Computed values

LaSO (space group Cmce), (110) surface, 10.7 Å film by SevenNet-l3i5 (machine-learned potential) -> surface formation energy 0.80 J/m2